Simulation summary

[PBEsol ΔSCF on r2SCAN+rVV10 geometries] bare W(110), surface W atom (bonded to 10 W, and to 3 C of the adsorbate; level with the adsorbate-free surface's top heavy atom) beside intact adsorbed ZrCp(NMe2)3, coverage 0.88 per nm² (remark: its lab check passed, but had no case like this; partly dissociated, with a bond stretched by over 18%): W 4f7/2 core-level binding energy relative to E_F (calibrated against one experimental peak) = 31.09 eV, E_B(W 4f7/2) − E_B(substrate W 4f7/2) = -0.30 eV